Simulation summary

revTPSS gives SbSrZr (No. 139) a calculated band gap of 0.00 eV.